Computed values

| formula | symmetry | case | theory | remark | result |
|---|---|---|---|---|---|
| monoclinic Bi2Rh(010) surface | P21/c | 13.6 Å slab | EV93 | - | work function 3.70 eV |
| tetragonal VNb2Si2 | P4/mbm | - | r2SCAN | - | unit-cell parameter a 6.506 Å; c 3.538 Å; mass per unit volume 6.495 g/cc; average nearest-neighbour interatomic distance 2.484 Å; minimum nearest-neighbour distance 2.397 Å |
| NiCr2TiO6 | R3 | neutral O vacancy (site 1 of 2), 40-atom cell | r2SCAN | - | total spin magnetic moment of the cell 16 μ_B; largest on-site spin moment 2.682 μ_B |
| PbZr2C MAX phase | - | V_Pb⁰ defect, 32-atom supercell, elemental reference states | r2SCAN | doubtful | ΔEf 1.97 eV |
| tetragonal Pt8Sb(100) surface | I4/mmm | 8.4 Å slab | SCAN+rVV10 | - | work function 5.34 eV |
| orthorhombic NiVSi(100) surface | Pnma | 8.9 Å slab | PBEsol | doubtful: the cells may be in different spin or electronic states, so their differences needn't come from the stated change | density of states within about 0.2 eV of the Fermi energy 0.872 states/eV per atom |
| SnSSe | P63mc | Sb substituting for S, 1 in 8 | r²SCAN+D3(BJ) | - | ΔE_sub 2.12 eV |
| BaPdS2 | Cmcm | Sb substituting for S, 1 in 16 | B3PW91 | - | total spin magnetic moment of the cell 1 μ_B; largest on-site spin moment 0.474 μ_B |
| K3RbCd2Cl4Br4 | Amm2 | - | HSE06 | - | volume 32.9 Å³/atom |
| trigonal AlIn5As6 | P31m | V_As⁰ defect (site 3 of 3), 36-site supercell | LDA | - | calculated largest energy gap near the Fermi level 0.279 eV; calculated energy gap between occupied and unoccupied states 0.000 eV |
| cubic CoMoTi2 | Fm-3m | Sc_Ti defect, 1 out of 16 | r2SCAN | - | ΔE_sub 1.06 eV |
| orthorhombic GaMg2Ca3(010) surface | Cmmm | 16.1 Å slab | PBEsol | - | calculated bandgap energy 0.00 eV |
| WVNbTa | - | (110) surface slab, approximately 11 Å thick, with Hf on the outermost Nb sites | HSE12s | - | density of states within about 0.2 eV of the Fermi energy 1.077 states/eV per atom |
| tetragonal NiRhLaSi2(100) surface | I-4m2 | 8.1 Å slab | PBEsol | - | density of states within about 0.2 eV of the Fermi energy 0.528 states/eV per atom |
| InSb | P3m1 | Au substituting for In, 1 in 18 | PET-OMat-S+D3(BJ) (machine-learned potential) | - | ΔE_sub 0.91 eV |
| orthorhombic MoTa2N3(010) surface | Pmc21 | 8.9 Å slab | HSE06 | - | calculated bandgap energy 0.00 eV |
| Bi7La3 | - | (010) surface slab, slab thickness of about 13 Å | r2SCAN | - | work function 3.61 eV |
| tetragonal AlPt2MgCa(100) surface | I-4m2 | 6.1 Å slab | HSE06 | - | calculated bandgap energy 0.00 eV |
| hexagonal ScYCS | P63mc | - | r2SCAN | - | calculated direct band gap 0.722 eV |
| Mn2Ga2Si | P-3m1 | (10-10) surface, 10.4 Å film | PBEsol | - | density of states within about 0.2 eV of the Fermi energy 0.601 states/eV per atom; spin polarisation near the Fermi level 12.94 %; largest on-site spin moment 2.983 μ_B |
| Sc2Pd5Au5 | C2/m | neutral Pd vacancy (next to 5 Au, 4 Pd and 3 Sc), 36-atom cell | r²SCAN+SOC | - | density of states within about 0.4 eV of the Fermi energy 0.313 states/eV per atom |
| hexagonal SrHOBr | P63mc | - | WC | - | volume 19.5 Å³/atom |
| Cs2SeCl6 | Fm-3m | (110) surface, 3.6 Å film | MS0 | - | electron affinity 3.32 eV |
| cubic Y4Sb3Bi | Pm-3m | Bi_i⁰ defect, 32-atom supercell, elemental reference states | vdW-DF3-opt2 | doubtful: it includes the strain energy of another functional's geometry | ΔEf 3.90 eV |